trigonal Al2Rh3Sc in No. 164 | r2SCAN | resistivity times mean free path along worst axis 42.5 ×10⁻¹⁶ Ω m²
VNi6Pt in P-6m2 | r2SCAN | resistivity times mean free path along worst axis 11.4 ×10⁻¹⁶ Ω m² | spin polarisation of current 13 %